Calculated properties

Formula  Space group  Theory  Energy of formation [eV per atom]
SiMo4Ge7  Pm  r²SCAN  -0.17
WB2  R-3m  PBEsol  -0.38
Zr4InAlN2  P-6m2  PBEsol  -1.23
Sr3ZrTi2O9  P-3m1  WC  -3.44